{"compound": "Mn3Co6Sn2Te", "space_group": "Immm", "method": "r²SCAN", "max. atomic moment [Bohr magnetons]": 3.54, "magnetization [T]": 1.24, "magnitude of the spin polarization at the Fermi level [%]": 94, "FM stabilisation energy against the most favourable competing order [meV per magnetic atom]": 131.8}